According to GGA-PBEsol, NiPt3Ag2Cu2Al8 (Fmm2, #42) has a N(E) within ~0.4 eV of EF of 0.298 states/eV per atom and an E_mix (ref. Pt2AgCuAl4 and Ni2AgCuAl4, both Pmm2) of 10.10 meV per atom.

At the GGA-PBEsol level, an In atom occupying an Al lattice site (site 3 of 3) in Sc2GaAl3N6 (P4mm, #99) (1/12 substitution) shows a substitution energy E_sub of 3.33 eV.

According to GGA-PBEsol, an As atom occupying a P lattice site (4-fold site) in MgP4 (P-1, #2) (1/24 substitution) has a substitution energy E_sub of 0.28 eV.

At the rMS-RPBEl level, a sheet of Ta3Te2 (I4/mmm, #139) (thickness 1 layer) (remark: doubtful) shows an electron work function of 3.57 eV.